formula	system	method	remark	Hf–N distance for the scissile bond (attacked to departing atom) [angstrom]	Hf(attacked)–O(molecule) distance [angstrom]	separation of the migrating hydrogen from the molecule-derived oxygen [angstrom]	d(N_leaving–H_transferred) [angstrom]
Hf2Si2O5N2 glass	reaction Hf-N + H2O → Hf-OH + H-N of one molecule with one Hf-N bond, at one 2.08 Å bond picked as typical, with the attacked Hf bonded to 5 O and 2 N, and the leaving N to 1 Si and 2 Hf at angles of 106° and 122° to the bond, in the product	r2SCAN+rVV10	a learned potential made the glass; other bonds change too; the attacked bond doesn't fully break	2.20	2.23	3.76	1.04